Task: estimate the DFT (r2SCAN) result for a (10-10) slab of Sc2SiTe (No. 166) (slab thickness = 4.5 Å).
Answer: WF 3.86 eV

Q: What does DFT (LDA) give for a (110) slab of Ni4AgAl5 intermetallic (No. 123) (slab thickness = 4.1 Å) (remark: doubtful: it includes the strain energy of another functional's geometry)?
A: The E_surf is 1.82 J/m2.

Q: What does DFT (r2SCAN) give for Cu substituting for Zn (site 1 of 2) in beta-ZnP2 (P21/c) (1 in 8) (remark: doubtful)?
A: The substitutional energy is 0.48 eV.

Task: estimate the SCAN+rVV10 result for Pb2Mg2As2O8ClF (C2) (remark: doubtful: it includes the strain energy of another functional's geometry).
Answer: heat of formation -1.95 eV atom⁻¹

Task: estimate the hybrid DFT (HSE06) result for a (101) slab of niobium telluride Nb5Te4 (No. 87) (slab thickness = 3.4 Å).
Answer: calculated band gap 0.00 eV

Task: estimate the r2SCAN-L result for a Ga atom occupying an In lattice site (Ga(In)) in titanium indium nitride Ti2InN (No. 194) (1 in every 8 substituted).
Answer: density of states within about 0.4 eV of the Fermi energy 0.525 states/eV per atom

Q: What does DFT (r2SCAN) give for the neutral Te vacancy (V(Te)) (site 1 of 4) in MgCd2SeTe2 (No. 156) (supercell size: 36 atoms)?
A: The average outward displacement of the defect's nearest neighbors is -0.412 Å and the largest displacement of a host atom is 1.107 Å.

Task: estimate the PET-OMat-S (machine-learned potential) result for the neutral He interstitial (He(i)) in cesium molybdenum bromide Cs2MoBr6 (No. 225) (supercell size: 36 atoms, reference: pure elements).
Answer: defect formation energy 0.17 eV